DFT results

We ran r2SCAN+rVV10 on the Pnma Sb$_2$S$_3$ (100)/I4$_1$/a CaWO$_4$ (001) interface and found that its work of separation is 0.26 J/m², its shortest distance across is 2.77 Å and its interface dipole is -0.16 eV.
When the P6$_3$/mmc Cd (0001)/Im$\bar{3}$m Fe (111) interface is calculated with r2SCAN+rVV10, the work of separation is 2.39 J/m², the shortest distance across is 2.67 Å and the contact potential is 0.17 eV.
When P63/mmc Tc(0001) on P63/mmc Zr2N2S(0001) is calculated with r2SCAN+rVV10 (remark: this method failed a lab check: work of separation), the work of separation is 2.73 J/m².
When the P3$_1$21 IrGe$_4$ (10$\bar{1}$0)/C222$_1$ Y$_3$TaO$_7$ (110) interface is calculated with r2SCAN+rVV10 (remark: this method failed a lab check: work of separation), the work of separation is 1.46 J/m².
When the Pm$\bar{3}$m LaB$_6$ (111)/Pnnm PtGe$_2$ (010) interface is calculated with r2SCAN+rVV10, the work of separation is 1.43 J/m², the shortest distance across is 2.05 Å and the contact potential is -0.83 eV.
We ran r2SCAN+rVV10 on the P6$_3$/mmc WS$_2$ (0001)/P6$_3$/mmc GaSe (0001) interface and found that its work of separation is 0.25 J/m², its shortest distance across is 3.52 Å and its interface dipole is 0.05 eV.
When the Cmcm Pd$_3$S (001)/R$\bar{3}$m Bi$_2$GeTe$_4$ (0001) interface is calculated with r2SCAN+rVV10 (remark: this method failed a lab check: work of separation), the work of separation is 1.17 J/m².
We ran r2SCAN+rVV10 on the Pm$\bar{3}$m SrHg (100)/P6$_3$/m Nb$_3$Te$_4$ (10$\bar{1}$0) interface and found that its work of separation is 1.21 J/m², its shortest distance across is 3.13 Å and its contact potential is -1.85 eV.
When the I4/mmm Ba$_2$ZrO$_4$ (001)/Pnnm FeSe$_2$ (101) interface is calculated with r2SCAN+rVV10, the work of separation is 0.50 J/m², the shortest distance across is 3.31 Å and the interface dipole is -1.26 eV.
When the P4$_2$/mnm GeO$_2$ (100)/Cmce P (010) interface is calculated with r2SCAN+rVV10, the work of separation is 0.28 J/m², the shortest distance across is 3.11 Å and the interface dipole is 0.63 eV.
We ran r2SCAN+rVV10 on the Pm$\bar{3}$m HfRu (100)/P4/nmm WO$_3$ (001) interface (remark: this method failed a lab check: work of separation) and found that its work of separation is 2.66 J/m².
When Pm-3m AuZn(110) on I-42m Ag2ZnSnS4(103) is calculated with r2SCAN+rVV10 (remark: this method failed a lab check: work of separation), the work of separation is 1.24 J/m².
We ran r2SCAN+rVV10 on the Pnma SrRuO$_3$ (101)/Fm$\bar{3}$m TbAs (100) interface and found that its work of separation is 3.32 J/m², its shortest distance across is 2.22 Å and its contact potential is 1.04 eV.
We ran r2SCAN+rVV10 on the R$\bar{3}$m AgScO$_2$ (01$\bar{1}$2)/F$\bar{4}$3m AlSb (110) interface and found that its work of separation is 0.82 J/m², its shortest distance across is 1.76 Å and its interface dipole is -0.90 eV.
When P6/mmm SrAg5(0001) on I-42m Ag2ZnSnS4(103) is calculated with r2SCAN+rVV10 (remark: this method failed a lab check: work of separation), the work of separation is 1.46 J/m².
We ran r2SCAN+rVV10 on I41/amd Sn(100) on F-43m DyNiSb(110) (remark: this method failed a lab check: work of separation) and found that its work of separation is 1.39 J/m².
We ran r2SCAN+rVV10 on the I4/m Nb$_5$Te$_4$ (110)/P4$_2$/mnm TiO$_2$ (100) interface (remark: this method failed a lab check: work of separation) and found that its work of separation is 0.56 J/m².
When P-3m1 SrMg2Sb2(10-11) on P63/m Si3N4(10-10) is calculated with r2SCAN+rVV10, the work of separation is 1.63 J/m², the shortest distance across is 2.01 Å and the interface dipole is -1.18 eV.
We ran r2SCAN+rVV10 on Cu(001) on Nb2O5(110) (B-type pentoxide structure) (remark: this method failed a lab check: a work of adhesion's change between two substrates) and found that its work of separation is 1.09 J/m², its work of adhesion (at most twice the metal's surface energy) is 1.09 J/m² and its contact angle is 118 degrees.
When the P4/mmm NbIr (110)/Fd$\bar{3}$m TiW (100) [bcc (100)] interface is calculated with r2SCAN+rVV10, the work of separation is 4.90 J/m², the shortest distance across is 2.46 Å and the contact potential is 0.76 eV.
When the P6/mmm TaB$_2$ (10$\bar{1}$1)/P4/mmm TiAlN$_2$ (001) [rock salt (100)] interface is calculated with r2SCAN+rVV10, the work of separation is 2.65 J/m², the shortest distance across is 2.23 Å and the contact potential is 2.87 eV.
When the Fm$\bar{3}$m Ir (111)/P6$_4$22 TaSi$_2$ (0001) interface is calculated with r2SCAN+rVV10, the work of separation is 5.99 J/m², the shortest distance across is 2.35 Å and the contact potential is 1.34 eV.
We ran r2SCAN+rVV10 on the I$\bar{4}$2d CuInSe$_2$ (110)/Pnma LaYO$_3$ (100) interface and found that its work of separation is 1.13 J/m², its shortest distance across is 1.97 Å and its interface dipole is 1.14 eV.
When P63/mmc Ti3Al(10-10) on Cmcm ZrTe5(010) is calculated with r2SCAN+rVV10, the work of separation is 1.95 J/m², the shortest distance across is 2.59 Å and the contact potential is -0.82 eV.
We ran r2SCAN+rVV10 on the P4/nmm BaHfN$_2$ (001)/Pmn2$_1$ Te$_2$SO$_7$ (010) interface and found that its work of separation is 0.53 J/m², its shortest distance across is 2.65 Å and its interface dipole is -4.84 eV.
When the P$\bar{4}$m2 InGaAs$_2$ (112) [zincblende (110)]/Ia$\bar{3}$ Tm$_2$O$_3$ (110) interface is calculated with r2SCAN+rVV10, the work of separation is 0.70 J/m², the shortest distance across is 1.95 Å and the interface dipole is 1.74 eV.
We ran r2SCAN+rVV10 on the R3m BaTiO$_3$ (11$\bar{2}$0)/Pnnm InS (010) interface and found that its work of separation is 1.03 J/m², its shortest distance across is 2.13 Å and its interface dipole is -2.37 eV.
We ran r2SCAN+rVV10 on the Pm$\bar{3}$m HoRh (111)/I4/mmm SnF$_4$ (001) interface (remark: this method failed a lab check: work of separation) and found that its work of separation is 4.56 J/m².
When the R$\bar{3}$m SrNiF$_6$ (11$\bar{2}$0)/Fddd Ag$_2$SO$_4$ (111) interface is calculated with r2SCAN+rVV10, the work of separation is 0.61 J/m², the shortest distance across is 2.24 Å and the interface dipole is 1.75 eV.
We ran r2SCAN+rVV10 on Pt3Sn(111) on LaOBr(001) (matlockite structure) (remark: this method failed a lab check: a work of adhesion's change between two substrates) and found that its work of separation is 0.37 J/m², its work of adhesion (at most twice the metal's surface energy) is 0.37 J/m² and its contact angle is 142 degrees.
When the P6$_3$/mmc Pr (0001)/Ccce AuSn$_4$ (010) interface is calculated with r2SCAN+rVV10, the work of separation is 2.14 J/m², the shortest distance across is 2.95 Å and the contact potential is -1.10 eV.
When the Pca2$_1$ HfO$_2$ (210)/Cm ScAl$_3$N$_4$ (010) [wurtzite (11-20)] interface is calculated with r2SCAN+rVV10, the work of separation is 2.05 J/m², the shortest distance across is 1.81 Å and the interface dipole is 0.15 eV.